Computed values

Q: What does PBE+D3 give for ceria (CeO2) ((111) plane strained biaxially by +1%)?
A: The calculated band gap Eg is 1.8 eV.
Experimentally, unstrained CeO2 (cubic, Fm-3m) has a band gap of 3.2 eV.

Task: estimate the PBE result for InAlPAs (Pmm2).
Answer: calculated band gap Eg 0.9 eV

Task: estimate the HSE06@PBE result for Al2Ga2SbAs3 (Pm).
Answer: calculated band gap Eg 1.2 eV

Task: estimate the HSE06@PBE result for In3GaSe4 (P3m1).
Answer: calculated band gap Eg 1.0 eV

Q: What does AM05 give for SrSc2SnO6 (R32)?
A: The calculated band gap Eg is 1.4 eV.

Task: estimate the PBE0 result for GaB3N2P2 (P3m1).
Answer: calculated band gap Eg 1.8 eV

Task: estimate the r2SCAN result for cubic GeTe (Fm-3m).
Answer: calculated band gap Eg 0.2 eV
Measurements on GeTe (R3m) find an optical gap of 0.8 eV (crystalline, approximate absorption edge, probably Burstein-shifted above the true gap).

Q: What does PBE give for Mg2BiSbN4 (I-4m2)?
A: The calculated band gap Eg is 0.0 eV.

Q: What does PBE give for ScInGaN3 (P-3m1) (fixed ScInAlN3 cell)?
A: The calculated band gap Eg is 0.9 eV.

Q: What does PBEsol give for K2W3O9 (P-3m1)?
A: The calculated band gap Eg is 0.0 eV.

Task: estimate the PBE result for PtMnSi (F-43m).
Answer: calculated band gap Eg 0.0 eV

Task: estimate the LDA result for Co2NiCu (P-6m2).
Answer: calculated band gap Eg 0.0 eV